Calculated properties

Q: What does r2SCAN+U give for NiAlCrO4 [#76]?
A: The nearest neighbours (Al–O) is 1.88 Å, the nearest neighbours (Ni–O) is 1.96 Å and the nearest neighbours (Cr–O) is 1.97 Å.

Task: estimate the DFT-r2SCAN result for Y2Fe2Ir3B4 [#69].
Answer: plasma frequency 2.31 eV, rms Fermi velocity 2.81 ×10⁵ m/s, resistivity times mean free path 29.0 ×10⁻¹⁶ Ω m², lowest plasma frequency 2.12 eV, highest plasma frequency 2.50 eV and resistivity times mean free path along best axis 23.1 ×10⁻¹⁶ Ω m²